Formula & Symmetry & System & Method & Remark & Result \\
\hline
reactant complex of the gas-phase reaction CoCp(CO)2 + Si(OH)(OSiH3)3 → Co(OH)(CO)2 + Si(OSiH3)3(cyclo[CHCHCHCHCH]) & - & singlet; second reactant: a molecular model of a lone silanol; surface modeled: silica & ωB97M-V//ωB97X-D3(BJ) & not checked against measurements & enthalpy at 298 K relative to the separated reactants -33.4 kJ/mol \\
interstitially incorporated Nb in amorphous Ta4N & - & atom relaxed after insertion at the largest voids, unweighted mean over sites & RPBE on r2SCAN geometries & the same calculation in r2SCAN missed its lab check; a learned potential made the glass; single hops understate the barrier to diffusion & barrier of the easiest single hop 2.21 eV; solution energy at the easiest hop's saddle (against bulk Nb) 2.35 eV \\
hydroxylated monoclinic ZrO2(-111), with 4.5 bridging OH per nm² & - & reaction O-H* + AlEt3 → O-AlEt2* + C2H6 (first ligand exchange), simulation cell of area 1.33 nm² & transition-state theory on HSE06-D3(BJ)//r2SCAN+rVV10 & r2SCAN+rVV10 missed its lab check on barriers & log10 of the rate constant of crossing the barrier in s⁻¹ (from the adsorbed state, 100 °C) 6.0; log10 of the rate constant of crossing the barrier in s⁻¹ (from the adsorbed state, 200 °C) 7.3; log10 of the rate constant of crossing the barrier in s⁻¹ (from the adsorbed state, 300 °C) 8.2; log10 of the rate constant of crossing the barrier in s⁻¹ (from the adsorbed state, 400 °C) 8.8 \\
the aqueous cleavage of the Si-Ge bond of Si(GeH3)3-GeH3 (a cluster model of SiGe) by acid hydrolysis with H3O⁺ & - & 3 further explicit waters, etchant at 1 mol/L, direct path with no adduct & ωB97M-V/C-PCM//B3LYP-D4 & this method missed its lab check; the change with temperature is unreliable; probably too high, as the hydronium must stay beside the bond; ωB97M-V's barriers for Ge and SiGe are far above those from measured etch rates & log10 of the Eyring rate per bond in s⁻¹ (80 °C, 1 mol/L of etchant) -20.5; log10 of the Eyring rate per bond in s⁻¹ (160 °C, 1 mol/L of etchant) -16.2 \\
polar orthorhombic ZrO2 (space group Pca2_1) with 9.38% of the cations replaced by La and 9.38% by V & - & fully relaxed, single Zr26La3V3O64 SQS & DFT (r2SCAN) & not checked against measurements; the polar phase is strongly distorted & calculated band gap (counting any defect levels) 2.47 eV \\
reaction Ir(EtCp)(cod)* → Ir(cyclo[C(CHCH3)CHCHCHCH])(cod)* + H* on Ir(211) & - & cod: 1,5-cyclooctadiene & harmonic transition-state theory on RPBE//rev-vdW-DF2 & an adsorbate's ring lies on the surface, and has nearly left its metal & log10 of the forward rate constant in s⁻¹ (200 °C) 5.6; log10 of the forward rate constant in s⁻¹ (300 °C) 7.0; log10 of the forward rate constant in s⁻¹ (400 °C) 8.0; log10 of the backward rate constant in s⁻¹ (300 °C, per site at unit coverages) -6.9 \\
a single Nb adatom at a close-packed step of Rh(100) & - & - & DFT-PBEsol & the same calculation in r2SCAN+rVV10 missed its lab check on metal adatoms & adsorption energy at the step's foot, from the free atom (negative if bound) -8.908 eV \\
α-quartz SiO2 & - & complex of Zr incorporated on the Si sublattice and Zr incorporated on the Si sublattice, charge +1, spin 1/2, about C1 symmetry, nucleus: Si with 4 O at 1.61 Å, 4.24 Å from the atom with the most spin & r2SCAN on HSE06 geometries & - & net spin on the atom (in its Voronoi cell) 0.000 electrons \\
amorphous In-Ga-O with In:Ga = 1:2 & - & O atom (bonded to 1 In and 2 Ga; 2.92 Å from the defect) at an O vacancy (charge +2; the missing O was bonded to 2 In and 1 Ga; nearest metals Ga at 2.2 Å, In at 2.5 Å, Ga at 2.5 Å, In at 2.9 Å and In at 3.5 Å) & HSE06 on r2SCAN geometries & such values missed their lab check; a learned potential made the glass & quadrupole coupling C_Q of ¹⁷O 6.20 MHz \\
o-HfO2 & Pca21 & complex of Al incorporated on the Hf sublattice and Ti incorporated on the Hf sublattice, charge 0, spin 1/2, about C1 symmetry, nucleus: Ti with 7 O at 1.84 to 2.70 Å, part of the defect, 2.7 Å from the atom with the most spin & hybrid DFT (HSE06) & a lower, rearranged state exists; the electron may be partly the host's own & net spin on the atom (in its Voronoi cell) -0.005 electrons; net p spin on the atom (in its PAW sphere) -0.001 electrons; net d spin on the atom (in its PAW sphere) -0.006 electrons \\
fcc Pt & - & In–vacancy pair moving on the Pt sublattice, path: the lowest for long-range travel & DFT-PBEsol & this method missed its lab check & lowest principal value of the saddle's elastic dipole less the ground state's orientation average (positive if it expands the crystal) -1.4 eV; middle principal value of the saddle's elastic dipole less the ground state's orientation average (positive if it expands the crystal) 3.2 eV; highest principal value of the saddle's elastic dipole less the ground state's orientation average (positive if it expands the crystal) 11.5 eV \\
H interstitial in 1:2:4 (Ga:Sn:Zn) amorphous Ga-Sn-Zn oxide & - & - & DFT (r2SCAN) & a learned potential made the glass; not checked against measurements; leaves out levels buried in the valence band & standard deviation over sites of the filled Kohn-Sham defect level (charge -1, as a hydroxyl beside two trapped electrons) 0.19 eV \\
solid Al2(tmeda)(Me)6 & - & P21/c phase, molecular solid, 2 formula units in each primitive cell & r2SCAN-D4//rev-vdW-DF2 & the same calculation in rev-vdW-DF2 missed its lab check on differences between like compounds; melting and decomposition are ignored; this method overstates metal-organics' vapor pressures, on average over tenfold & log10 of the vapor pressure in Pa (100 °C) 1.4 \\
a-Ga-Zn-O (Ga:Zn = 1:1) containing an H_i defect & - & 162-atom model no. 5 & r2SCAN + transition-state theory & a learned potential made the glass; not checked against measurements & ratio of the proton's diffusivity to the deuteron's (at 100 °C) 1.8; ratio of the proton's diffusivity to the deuteron's (at 200 °C) 1.5; ratio of the proton's diffusivity to the deuteron's (at 300 °C) 1.4; ratio of the proton's diffusivity to the deuteron's (at 400 °C) 1.4 \\
reaction Al(CH3)3* → Al(CH3)2* + CH3* on Al-terminated γ-TiAl(110) precovered with 4.4 N(CH3)2 per nm² & - & A = 1.37 nm² & harmonic transition-state theory on rev-vdW-DF2 & this method missed its lab check on clean surfaces' barriers; the layer rearranges into a higher form than its reference, and a lower one may exist; the saddle has no imaginary mode on a rigid slab & log10 of the backward rate constant in s⁻¹ (300 °C, per site at unit coverages) 0.7 \\
pristine Ru(0001) & - & C atom (bonded to H, 2 C and Mo, and to Ru of the surface; C-C 1.47 Å, C-Mo 2.41 Å, C-surface Ru 2.25 Å) of intact adsorbed Mo(C6H6)2, areal coverage of 0.99 per square nanometer & r2SCAN on r2SCAN+rVV10 geometries & partly dissociated, with a bond stretched by over 18%; at best metastable, as a reacted form is lower & Bader charge of C (ground state) -0.26 e; Bader charge of C (with the core hole, counting its charge) -1.21 e; adsorbate's gain of Bader electrons with the core hole (which overstates the charge transfer) 0.94 \\